First-principles data

Calculations on a F-for-O substitution (F_{O}) (site 1 of 3) in KLaO6Ta2 (#65) (sublattice concentration 1/18) with PBEsol yield a substitution energy of 1.38 eV.

Calculations on a P-for-S substitution (P_{S}) (next to 3 Ta) in S2Se2TaW (#156) (sublattice concentration 1/8) with PBE+D3(BJ) yield a substitution energy of 2.00 eV.

Calculations on a Nb-for-Hf substitution (Nb_{Hf}) (site 1 of 2) in D024 HfPt3 (sublattice concentration 1/8) with PET-OMAD-S (machine-learned potential) yield a substitution energy of 2.08 eV.

With SevenNet-0 (machine-learned potential), we obtain for a Sc-for-W substitution (Sc_{W}) (next to 6 Se) in SeTeW (#187) (sublattice concentration 1/8) (remark: doubtful: it includes the strain energy of another functional's geometry) a substitution energy of -1.79 eV.

Calculations on Cl substituting for Te in Hg4Te3S (P-43m) (1 in 12) with PBEsol yield a substitution energy of -0.31 eV.

With MACE-MPA-0 (machine-learned potential), we obtain for a Sb-for-Hf substitution (Sb_{Hf}) in HfO4Sn (#65) (sublattice concentration 1/4) a substitution energy of 6.52 eV.

Calculations on Cu substituting for Ag in AgIn (P-6m2) (1 in 18) with PET-OMat-S (machine-learned potential) yield a substitution energy of 0.31 eV.

With SevenNet-0+D3(BJ) (machine-learned potential), we obtain for a P-for-O substitution (P_{O}) in HfO4Zn2 (#141) (sublattice concentration 1/16) a substitution energy of 5.30 eV.

Calculations on a Bi-for-Te substitution (Bi_{Te}) in wurtzite TeZn (sublattice concentration 1/18) with r2SCAN (remark: doubtful: it includes the strain energy of another functional's geometry) yield a substitution energy of 2.16 eV.

Calculations on an Al-for-Sn substitution (Al_{Sn}) in CdF6Sn (#148) (sublattice concentration 1/4) with PET-OMat-S (machine-learned potential) yield a substitution energy of -1.21 eV.

With PBEsol, we obtain for a Se-for-S substitution (Se_{S}) in β-HgS (sublattice concentration 1/16) a substitution energy of -0.02 eV.

Calculations on a Pb-for-In substitution (Pb_{In}) (site 3 of 3) in As2In5P3 (#8) (sublattice concentration 1/15) with MS2 (remark: doubtful: it includes the strain energy of another functional's geometry) yield a substitution energy of 1.50 eV.